AlZn2SrSi in Imm2, No. 44; DFT (r2SCAN); intrinsic resistivity at 300 K: 14.8 μΩ cm